We ran HISS+SOC on BaMgPt<sub>2</sub>In [F222] and found that its calculated band gap is 0.00 eV.